Computed values

Q: What does optB88-vdW give for IrIn4 in Im-3m (remark: doubtful)?
A: The DOS within ~0.2 eV of EF is 0.899 states/eV per atom.

Q: What does PBEsol+SOC give for EuSrTi2O6 in I-42m (at 6 GPa)?
A: The DOS within ~0.2 eV of EF is 0.838 states/eV per atom, the max. atomic spin moment ms is 6.375 Bohr magnetons and the maximum absolute local orbital moment is 0.558 Bohr magnetons.

Q: What does DFT (LDA) give for AgAl in Pm-3m (same cell size and shape as AgIn)?
A: The DOS within ~0.2 eV of EF is 0.457 states/eV per atom and the avg. Fermi velocity vF is 9.851 10⁵ m/s.

Q: What does hybrid DFT (HSE06) give for Rh2CoAl3 in P4/mmm?
A: The DOS within ~0.2 eV of EF is 0.186 states/eV per atom, the spin polarization ratio near the Fermi energy is 39.09 % and the max. atomic spin moment ms is 1.154 Bohr magnetons.

Task: estimate the HSE03 result for Ag5Al2 in I4/mmm (at 7.5 GPa).
Answer: DOS within ~0.2 eV of EF 0.207 states/eV per atom

Task: estimate the DFT (PBEsol) result for Y3O in R-3c.
Answer: DOS within ~0.2 eV of EF 1.055 states/eV per atom

Q: What does WC give for Hf2V3Fe in R-3m?
A: The DOS within ~0.2 eV of EF is 0.929 states/eV per atom.

Task: estimate the DFT (r2SCAN) result for Cu3AuAg6 in C2.
Answer: DOS within ~0.2 eV of EF 0.257 states/eV per atom

Q: What does hybrid DFT (HSE06) give for Hg2SnS2Te in I4/mmm (at 1.5 GPa)?
A: The DOS within ~0.2 eV of EF is 0.198 states/eV per atom.

Q: What does DFT (LDA) give for CsRb3Pb2Sb4 in Amm2 (on the lattice of CsRb3Pt2Sb4) (remark: doubtful)?
A: The DOS within ~0.2 eV of EF is 0.742 states/eV per atom.

Task: estimate the SCAN+rVV10 result for GeIn2Te4 in R-3m.
Answer: DOS within ~0.2 eV of EF 0.215 states/eV per atom

Task: estimate the DFT (r2SCAN) result for SnPb3 in Pmmn (same cell size and shape as GePb3).
Answer: DOS within ~0.2 eV of EF 0.173 states/eV per atom

Q: What does DFT (r2SCAN) give for Sc4RhCu2Sn in R-3m?
A: The DOS within ~0.2 eV of EF is 0.675 states/eV per atom.

Q: What does hybrid DFT (HSE06) give for rock-salt niobium carbide (+2.25% shear deformation between [110] and [001]) (remark: doubtful: the differences between the cells may be largely numerical noise or rounding)?
A: The DOS within ~0.2 eV of EF is 0.286 states/eV per atom and the avg. Fermi velocity vF is 10.24 10⁵ m/s.

Q: What does DFT (PBEsol) give for Pt2Zn4GaSi in P-6m2?
A: The DOS within ~0.2 eV of EF is 0.162 states/eV per atom.

Task: estimate the DFT (PBEsol) result for Fe2Ni5Zn in I4/mmm.
Answer: DOS within ~0.2 eV of EF 0.835 states/eV per atom, spin polarization ratio near the Fermi energy -50.16 % and max. atomic spin moment ms 2.550 Bohr magnetons

Task: estimate the DFT (PBEsol) result for NbRh2Zn in Fm-3m.
Answer: DOS within ~0.2 eV of EF 0.779 states/eV per atom and avg. Fermi velocity vF 2.719 10⁵ m/s

Task: estimate the DFT (PBEsol) result for Pt5Ag in P4/mmm (+1.6% biaxial strain parallel to (100), zero out-of-plane strain).
Answer: DOS within ~0.2 eV of EF 1.471 states/eV per atom, energy relative to the unstrained structure 12.52 meV atom⁻¹ and half-trace of the in-plane stress tensor (compression negative) 7.802 GPa

Task: estimate the r²SCAN+D3(BJ) result for eta-AuSn4 in Ccce.
Answer: DOS within ~0.2 eV of EF 0.404 states/eV per atom

Q: What does r²SCAN+rVV10 give for Nb2CoCu in I4/mmm (ε_[110] = +3%, uniaxial)?
A: The DOS within ~0.2 eV of EF is 0.925 states/eV per atom, the energy relative to the unstrained structure is 9.116 meV atom⁻¹ and the uniaxial stress σ (positive in tension) is 6.301 GPa.

Task: estimate the r²SCAN+D3(BJ) result for W3Si2 in P4/mbm (same cell size and shape as Nb3Si2).
Answer: DOS within ~0.2 eV of EF 0.608 states/eV per atom

Task: estimate the DFT (r2SCAN) result for HfNb4N5 in C2/m.
Answer: DOS within ~0.2 eV of EF 0.356 states/eV per atom

Task: estimate the DFT (r2SCAN) result for PbSiCSn in Pmm2 (remark: doubtful).
Answer: DOS within ~0.2 eV of EF 0.316 states/eV per atom

Task: estimate the DFT (r2SCAN) result for MgPtGa in I4mm.
Answer: DOS within ~0.2 eV of EF 0.262 states/eV per atom, avg. Fermi velocity vF 8.773 10⁵ m/s, Hill-averaged shear modulus GH 40.57 GPa, aggregate Young's modulus Y (VRH) 109.0 GPa, elastic constant C11 145.0 GPa and elastic constant C12 128.7 GPa